Computed values

mercury indium tin phosphide (HgIn2SnP4) in I-4, no. 82 was studied in DFT (PBEsol), where its density equals 5.54 g/cm³, its energy above competing phases equals 36 meV/atom and its states at Fermi level equals 0.00 per eV per atom.

Within DFT (r2SCAN), the (10-17) face of strontium tin sulfide (SrSnS2) in R-3m, no. 166 (remark: perhaps lowered by a distortion) is found to have a surface energy of 0.2 J/m2.

Within HSE06+D3, indium chloride (InCl) in Cmcm, no. 63 is found to have a calculated band gap of 1.4 eV.

Within DFT (r2SCAN), Zr5InBi3 in P63/mcm is found to have an energy of formation of -0.5 eV/atom.